First-principles data

An As vacancy (V_As) in monoclinic InGa2As3 (Cc) (Wyckoff 4a (0.36, 0.41, 0.11), at the chemical potential limit that most favors the defect) was studied in r2SCAN+rVV10 with HSE06 band edges, where its E_form (EF at midgap) equals 2.09 eV.
The (0001) surface of rhombohedral BaMg2(PO4)2 (R-3) (outermost layer half a layer of Ba, subsurface O, from the bulk band edges) was studied in hybrid DFT (HSE06), where its conduction band minimum below the vacuum level equals -1.31 eV.